Simulation summary

compound, space group, system, functional, remark, result
Cd2Zn2TeSe3, "C2, monoclinic", silver at the cadmium position (AgCd), "the study of a defect (r2SCAN+rVV10, against HSE06's band edges, with one trapped carrier's self-interaction removed)", -, E_f(defect) at E_F = (E_V + E_C)/2 for the most favorable chemical potentials 0.54 eV; mid-gap defect formation energy minimised over sites and allowed chemical potentials 0.54 eV
Zn15RhO16, "Cm, monoclinic", -, DFT-r2SCAN, the magnetic order is undecided, net spin moment 0.09 μB per atom
CuInSnS4, "Imma, orthorhombic", (101) face, DFT-r2SCAN, -, surface energy σ 0.50 J m-2
LiBaYO3, "Cmcm, orthorhombic", -, r2SCAN+rVV10, -, average volume per atom 14.5 Å³ per atom
BaZnBi2, "I4/mmm, tetragonal", (114) face, DFT-PBEsol, -, WF 3.51 eV
BaMgBiF, "P4/nmm, tetragonal", (001) face, r2SCAN+rVV10, may be polar, surface energy σ 0.81 J m-2
Cs2NiSb2, "Cmcm, orthorhombic", -, DFT-r2SCAN, -, formation energy -0.47 eV per atom
Lu16Cu15CrO48, "P1, triclinic", -, r2SCAN+U, -, incompressibility 155 GPa